compound	symmetry	theory	remark	shear modulus (Hill average) [GPa]	Young's modulus (Hill average) [GPa]	Poisson's ratio (Hill average)	longitudinal speed of sound in a polycrystal [km/s]	transverse speed of sound in a polycrystal [km/s]	elastic Debye temperature [K]
CoBiTe	Pmn2_1	SevenNet-0 (machine-learned potential)	doubtful: it relaxed to a cell whose proportions differ from the given one's by over 8%	20.51	56.76	0.383	3.346	1.455	173.1